Simulation summary

Ti substituting for Si at the tetragonal WSi2(110)/Ta-terminated WC-type TaN(0001) coincidence interface, substituting on the most open Si site, one solute atom per 0.71 nm², matched at 4:9 surface cells, rotated by 0.2°, TaN strained by 3.1% and 2.3% / DFT-r2SCAN (remark: not checked against measurements; an idealized interface, with no sites tried inside the TaN) / segregation energy from a substitutional site in bulk WSi2 (negative if bound) -1.08 eV
W-site Ru at the commensurate tetragonal WSi2(110)/TiN(111) heterointerface, N-terminated on the TiN side, one solute atom per 0.71 nm², matched at 4:9 surface cells, rotated by 0.2°, TiN strained by 1.2% and 0.4% / DFT-r2SCAN (remark: not checked against measurements; an idealized interface, with no sites tried inside the TiN) / segregation energy from a substitutional site in bulk WSi2 (negative if bound) (most stable site) -1.49 eV